First-principles data

[DFT-r2SCAN] TaTiWMo [Pmmn], +1.5% uniaxial strain along [100]: lattice constant a = 3.262 Å, lattice constant b = 4.566 Å, lattice constant c = 8.842 Å, density = 12.82 g/cm³, mean distance to the nearest neighbour = 2.713 Å, shortest distance from Ta to its first shell of neighbours = 2.742 Å